Calculated properties

a mean-field microkinetic model on RPBE//rev-vdW-DF2 (worse than guessing on published processes) gives thermal ALD of ruthenium on the (10-15) surface of ruthenium by sequential exposure to (η4-buta-1,3-diene)(η6-ethylbenzene)ruthenium(0) and O3 (doses: 10 Pa for 2 s then 100 Pa for 10 s, with 5 s purges, PhEt: ethylbenzene) (remark: this model missed its lab check; every site acts as a step edge in the model; the precursor already loosens a ligand as it lands; the model has no sink for the precursor's carbon, so any that stays limits growth; saturation is unsure, as dense layers rebuild the surface; etching; that may be false, as this functional puts deposition too far uphill; the outcome rests on a by-product's vapour pressure, which is very unsure; etching may be this functional's error) a net Ru deposition per ALD cycle at 400 °C of -21000 atoms/nm².
a mean-field microkinetic model on r2SCAN+rVV10//rev-vdW-DF2 (worse than guessing on published processes) predicts that thermal ALD of RuSi on Ru/Si-terminated CsCl-type RuSi(110) from RuCp2, then SiH4, then H2 (doses: 10 Pa for 2 s then 100 Pa for 10 s then 100 Pa for 10 s, with 5 s purges) (remark: this model missed its lab check; growth from the precursor alone may be false; the model has no sink for the precursor's carbon, so any that stays limits growth; no growth of RuSi; that may be false, as this functional puts deposition too far uphill) has a net Ru deposition per ALD cycle at 100 °C of 0.00 atoms/nm² and a net Si deposition per ALD cycle at 100 °C of 0.00 atoms/nm².